{"compound": "Si-N bond scission by aqueous HCl in Si(OH)₃-NHSiH₃ (a model cluster for Si3N4)", "system": "extra explicit H2O: 3, etchant: 1 M and preassociated, path: direct, adduct-free, not the lowest found", "method": "r2SCAN-D4/SMD//B3LYP-D4", "remark": "this method missed its lab check; ωB97M-V's Si-N barriers are far below those from measured etch rates", "Gibbs energy barrier at 25 °C (largest rise from the reactants or any minimum reached first) [kJ/mol]": 52.9}
{"compound": "wet-etch step in which H₃PO₄ and H₃O⁺ in water jointly break the Si-O bond of the SiO₂ cluster model SiF₃-OSi(OH)₃", "system": "extra explicit H2O: 3, etchant: 1 mol/L, preassociated, mechanism: associative", "method": "ωB97M-V/C-PCM//B3LYP-D4", "remark": "this method missed its lab check", "Gibbs energy barrier at 25 °C (largest rise from the reactants or any minimum reached first) [kJ/mol]": 64.9, "log10 of the Eyring rate per bond in s⁻¹ (25 °C, 1 mol/L of preassociated etchant)": 1.4}
{"compound": "aqueous cleavage of the Si-O bond of SiF3-OPO(OH)2 (a cluster model of phosphosilicate glass) by F⁻", "system": "3 additional explicit water molecules, 1 M etchant, associative mechanism", "method": "ωB97M-V/SMD//B3LYP-D4", "remark": "this method missed its lab check", "Gibbs energy barrier at 25 °C (largest rise from the reactants or any minimum reached first, even off the path) [kJ/mol]": 37.2, "log10 of the Eyring rate per bond in s⁻¹ (25 °C, 1 mol/L of etchant)": 6.3}
{"compound": "the aqueous cleavage of the Ga-O bond of GaF2(H2O)-OGa(OH)2(H2O) (a cluster model of Ga2O3) by water", "system": "3 further explicit waters, in pure water, hydrolysis", "method": "r2SCAN-D4/SMD//B3LYP-D4", "remark": "this method missed its lab check; the metal has fewer neighbors than in many solids, so may react far more easily than its film; the metal may hold too few waters; ωB97M-V's barriers on metals are below measured ones; forms with a further bridge, which can be much lower, were left out", "Gibbs energy barrier at 25 °C (largest rise from the reactants or any minimum reached first) [kJ/mol]": 35.4, "log10 of the Eyring rate per bond in s⁻¹ (25 °C, in pure water)": 6.6}
{"compound": "aqueous-phase water attack that cleaves the Si-O bond of a low-k carbon-doped oxide model (the Si(CH₃)(OH)₂-OSi(OH)₃ cluster)", "system": "neat H₂O, associative path, 3 added explicit H₂O", "method": "r2SCAN-D4/SMD//B3LYP-D4", "remark": "this method missed its lab check", "Gibbs energy barrier at 25 °C (largest rise from the reactants or any minimum reached first) [kJ/mol]": 93.5, "log10 of the Eyring rate per bond in s⁻¹ (25 °C, in pure water)": -3.6}
{"compound": "Si–Cl bond cleavage in Si(OH)₃-Cl by HF₂⁻ in aqueous solution", "system": "1 M etchant, 3 more waters treated explicitly, direct channel with no intermediate adduct, distinct from the lowest-lying path found", "method": "PBE0-D3(BJ)/SMD//B3LYP-D4", "remark": "this method missed its lab check", "Gibbs energy barrier at 25 °C (largest rise from the reactants or any minimum reached first) [kJ/mol]": 40.1}
{"compound": "SiON wet-etch step in which H₃PO₄ cleaves the Si-O bond of the model cluster Si(NH₂)₂(OH)-OSiH₃ in water", "system": "microsolvated by 3 extra waters, 1 mol/L etchant, associative route, not the most favorable path found", "method": "ωB97M-V/C-PCM//B3LYP-D4", "remark": "this method missed its lab check", "Gibbs energy barrier at 25 °C (largest rise from the reactants or any minimum reached first) [kJ/mol]": 73.9}
{"compound": "the aqueous cleavage of the Ge-Si bond of Ge(OSiH3)(SiH3)2-SiH3 (a cluster model of SiGe under its native oxide) by OH⁻", "system": "3 further explicit waters, etchant at 1 mol/L, associative path", "method": "r2SCAN-D4/SMD//B3LYP-D4", "remark": "this method missed its lab check; rough, as its top isn't a saddle; ωB97M-V's barriers for Ge and SiGe are far above those from measured etch rates", "Gibbs energy barrier at 25 °C (largest rise from the reactants or any minimum reached first) [kJ/mol]": 107.6, "log10 of the Eyring rate per bond in s⁻¹ (25 °C, 1 mol/L of etchant)": -6.1}
{"compound": "Ge–F bond cleavage in Ge(OH)₃-F by OH⁻ in aqueous solution", "system": "microsolvated by 3 extra waters, 1 mol/L etchant, associative route, not the most favorable path found", "method": "ωB97M-V/SMD//B3LYP-D4", "remark": "this method missed its lab check", "Gibbs energy barrier at 25 °C (largest rise from the reactants or any minimum reached first) [kJ/mol]": 25.7}
{"compound": "aqueous cleavage of the P-O bond of PO(OH)2-OSi(OH)3 (a cluster model of phosphosilicate glass) by F⁻", "system": "3 additional explicit water molecules, 1 M etchant, associative mechanism", "method": "ωB97M-V/SMD//B3LYP-D4", "remark": "this method missed its lab check", "Gibbs energy barrier at 25 °C (largest rise from the reactants or any minimum reached first) [kJ/mol]": 109.0, "log10 of the Eyring rate per bond in s⁻¹ (25 °C, 1 mol/L of etchant)": -6.3, "log10 of the second-order Eyring rate constant per bond in L mol⁻¹ s⁻¹ (25 °C, dilute limit)": -0.6}
{"compound": "splitting of SiCl₃-Cl at the Si-Cl bond by F⁻ under aqueous conditions", "system": "3 additional explicit water molecules, 1 M etchant, associative mechanism", "method": "PBE0-D3(BJ)/SMD//B3LYP-D4", "remark": "this method missed its lab check; rough, as its top isn't a saddle", "Gibbs energy barrier at 25 °C (largest rise from the reactants or any minimum reached first) [kJ/mol]": 46.3, "log10 of the Eyring rate per bond in s⁻¹ (25 °C, 1 mol/L of etchant)": 4.7}
{"compound": "aqueous GeH(GeH₃)₂-H + HF₂⁻ reaction (Ge–H scission in a cluster model of Ge)", "system": "extra explicit H2O: 4, etchant: 1 mol/L, pathway: direct, no adduct", "method": "ωB97M-V/C-PCM//B3LYP-D4", "remark": "this method missed its lab check; ωB97M-V's barriers for Ge and SiGe are far above those from measured etch rates", "Gibbs energy barrier at 25 °C (largest rise from the reactants or any minimum reached first) [kJ/mol]": 143.0, "log10 of the Eyring rate per bond in s⁻¹ (25 °C, 1 mol/L of etchant)": -12.3}
{"compound": "the aqueous cleavage of the Si-Si bond of Si(SiH3)F2-SiH3 (a cluster model of silicon) by HF", "system": "2 further explicit waters, etchant at 1 mol/L, associative path", "method": "ωB97M-V/SMD//B3LYP-D4", "remark": "this method missed its lab check", "Gibbs energy barrier at 25 °C (largest rise from the reactants or any minimum reached first) [kJ/mol]": 89.2, "log10 of the Eyring rate per bond in s⁻¹ (25 °C, 1 mol/L of etchant)": -2.8, "log10 of the second-order Eyring rate constant per bond in L mol⁻¹ s⁻¹ (25 °C, dilute limit)": -2.8}
{"compound": "Si(OH)₃-SiH₃ + H2O (aqueous Si–Si cleavage assisted by H2NCH2CH2NH2, Si cluster model)", "system": "3 additional explicit water molecules, 1 M etchant, associative mechanism", "method": "r2SCAN-D4/SMD//B3LYP-D4", "remark": "this method missed its lab check", "Gibbs energy barrier at 25 °C (largest rise from the reactants or any minimum reached first) [kJ/mol]": 50.4, "log10 of the Eyring rate per bond in s⁻¹ (25 °C, 1 mol/L of etchant)": 4.0}
{"compound": "cleavage of the Y–O bond of the yttrium silicate cluster model Y(OH)₂(H₂O)-OSi(OH)₃ by HF₂⁻ in water", "system": "3 additional explicit H₂O, etchant at 1 mol L⁻¹, path starting with binding of the new group at the metal center", "method": "r2SCAN-D4/SMD//B3LYP-D4", "remark": "this method missed its lab check; the metal has fewer neighbors than in many solids, so may react far more easily than its film; the metal may hold too few waters; ωB97M-V's barriers on metals are below measured ones; forms with a further bridge, which can be much lower, were left out", "Gibbs energy barrier at 25 °C (largest rise from the reactants or any minimum reached first) [kJ/mol]": 39.4, "log10 of the Eyring rate per bond in s⁻¹ (25 °C, 1 mol/L of etchant)": 5.9}
{"compound": "aqueous oxidation of the Si-B bond of Si(OH)3-BH3⁻ (a cluster model of boron-doped silicon) by H2O2", "system": "oxidation by a one-step mechanism, 1 mol dm⁻³ etchant, 3 explicit water molecules added", "method": "r2SCAN-D4/SMD//B3LYP-D4", "remark": "this method missed its lab check; B3LYP-D4 and ωB97M-V disagree, so the saddle may be misplaced", "Gibbs energy barrier at 25 °C (largest rise from the reactants or any minimum reached first) [kJ/mol]": 71.6, "log10 of the Eyring rate per bond in s⁻¹ (25 °C, 1 mol/L of etchant)": 0.2}
{"compound": "wet-etch reaction in which aqueous F⁻ breaks the Si-H bond of a Si(GeH₃)₂(SiH₃)-H cluster modeling SiGe", "system": "3 additional explicit water molecules, 1 M etchant, associative mechanism", "method": "LC-ωPBE-D3(BJ)/SMD//B3LYP-D4", "remark": "this method missed its lab check", "Gibbs energy barrier at 25 °C (largest rise from the reactants or any minimum reached first) [kJ/mol]": 135.5, "log10 of the Eyring rate per bond in s⁻¹ (25 °C, 1 mol/L of etchant)": -11.0}
{"compound": "aqueous cleavage of the Si-O bond of Si(SiH3)3-OH (a cluster model of silicon) by HF with H3O⁺", "system": "direct mechanism with no adduct intermediate, 3 additional explicit waters, preformed etchant complex at 1 mol/L", "method": "ωB97M-V/C-PCM//B3LYP-D4", "remark": "this method missed its lab check", "Gibbs energy barrier at 25 °C (largest rise from the reactants or any minimum reached first) [kJ/mol]": 48.6, "log10 of the Eyring rate per bond in s⁻¹ (25 °C, 1 mol/L of preassociated etchant)": 4.3}
{"compound": "the aqueous cleavage of the Si-H bond of Si(GeH3)F2-H (a cluster model of SiGe) by HF2⁻", "system": "3 further explicit waters, etchant at 1 mol/L, associative path", "method": "r2SCAN-D4/SMD//B3LYP-D4", "remark": "this method missed its lab check", "Gibbs energy barrier at 25 °C (largest rise from the reactants or any minimum reached first) [kJ/mol]": 25.4, "log10 of the Eyring rate per bond in s⁻¹ (25 °C, 1 mol/L of etchant)": 8.3}
{"compound": "the aqueous oxidation of the Si-Si bond of SiF2-Si on an edge of a ten-atom cage cut from silicon and capped with H, as on a (100) face (a cluster model of silicon) by HO2⁻", "system": "3 further explicit waters, etchant at 1 mol/L, an alternative to the lowest path found, multistep oxidation", "method": "r2SCAN-D4/SMD//B3LYP-D4", "remark": "this method missed its lab check; rough, as a constrained structure stands in for a saddle", "Gibbs energy barrier at 25 °C (largest rise from the reactants or any minimum reached first) [kJ/mol]": 34.1}
{"compound": "Si-N bond scission by aqueous H₃PO₄ in Si(OH)₃-NHSi(OH)₃ (a model cluster for Si3N4)", "system": "3 additional explicit water molecules, 1 M etchant, associative mechanism", "method": "ωB97M-V/SMD//B3LYP-D4", "remark": "this method missed its lab check; ωB97M-V's Si-N barriers are far below those from measured etch rates", "Gibbs energy barrier at 25 °C (largest rise from the reactants or any minimum reached first) [kJ/mol]": 34.2, "log10 of the Eyring rate per bond in s⁻¹ (25 °C, 1 mol/L of etchant)": 6.8, "log10 of the second-order Eyring rate constant per bond in L mol⁻¹ s⁻¹ (25 °C, dilute limit)": 6.8}
{"compound": "the aqueous cleavage of the Si-Ge bond of SiH(OH)2-GeH3 (a cluster model of SiGe) by water", "system": "3 further explicit waters, in pure water, an alternative to the lowest path found, direct path with no adduct", "method": "PBE0-D3(BJ)/SMD//B3LYP-D4", "remark": "this method missed its lab check; ωB97M-V's barriers for Ge and SiGe are far above those from measured etch rates", "Gibbs energy barrier at 25 °C (largest rise from the reactants or any minimum reached first) [kJ/mol]": 75.0}
{"compound": "Si-N cleavage reaction in silicon nitride wet etching by aqueous OH⁻ (model cluster SiF₃-N(SiH₃)₂)", "system": "microsolvated by 3 extra waters, 1 mol/L etchant, associative route, not the most favorable path found", "method": "DLPNO-CCSD(T)/CBS//B3LYP-D4 plus ωB97M-V/SMD solvation", "remark": "this method missed its lab check; rough, as a constrained structure stands in for a saddle; ωB97M-V's Si-N barriers are far below those from measured etch rates", "Gibbs energy barrier at 25 °C (largest rise from the reactants or any minimum reached first) [kJ/mol]": 87.5}
{"compound": "Zr–O scission by 2 HF(aq) in the Zr(OH)₃-OZr(OH)₃ cluster representing ZrO₂", "system": "3 more waters included explicitly, 1 mol dm⁻³ etchant with its components already associated, metal first takes up the new ligand", "method": "ωB97M-V/SMD//B3LYP-D4", "remark": "this method missed its lab check; the metal has fewer neighbors than in many solids, so may react far more easily than its film; the metal may hold too few waters; ωB97M-V's barriers on metals are below measured ones; forms with a further bridge, which can be much lower, were left out", "Gibbs energy barrier at 25 °C (largest rise from the reactants or any minimum reached first) [kJ/mol]": 56.4, "log10 of the Eyring rate per bond in s⁻¹ (25 °C, 1 mol/L of preassociated etchant)": 2.9}